DFT results

Crystal & System & Functional & Remark & -1/-3 trap level above the valence band edge of amorphous Si$_3$N$_4$ [eV] & E$_C$ − E$_t$ (-1/-3, a-Si$_3$N$_4$) [eV] & -1/-3 trap level above the valence band edge of amorphous SiO$_2$ [eV] & E$_C$ − E$_t$ (-1/-3, a-SiO$_2$) [eV] \\
\hline
nitrogen interstitial close to the SiO$_2$/Si$_3$N$_4$ interface & 1.2 Å into the amorphous SiO2 from interface 1, bonded to 1 N at charge +3, bonded to 3 Si at charge -3 & HSE06 & one site in one model; includes a wider rearrangement of the stack; the defect moves or rebonds away from this site; not converged with the cell's size; its depth differs with its charge; this method missed its lab check & 2.75 & 1.69 & 5.17 & 2.31 \\